Computed values

[r2SCAN+rVV10] ethylene glycol (C2H6O2): elastic constant (C44) = 4.2 GPa, elastic constant (C55) = 12.9 GPa, elastic constant (C66) = 10.2 GPa